DFT results

1. Sb2Te3 (antimony(III) telluride) [P-3m1], hole transport: r²SCAN with spin–orbit coupling (remark: The undoped crystal's own electrons and holes change the coefficient by 10 μV/K or more up to 10¹⁸ per cm³ at 300 K, up to 10¹⁹ at 600 K and up to 10²⁰ at 900 K, and the second set's often at heavier doping and lower temperature too. Those values hang on the gap, and on giving electrons and holes the same relaxation time. r2SCAN usually makes a gap too narrow. HSE06 gives these bands a gap of 0.16 eV) highest power factor normalised by the relaxation time at room temperature 17 ×10¹⁰ W/(m K² s), highest power factor normalised by the relaxation time at 600 K 45 ×10¹⁰ W/(m K² s), highest power factor normalised by the relaxation time at 900 K 80 ×10¹⁰ W/(m K² s)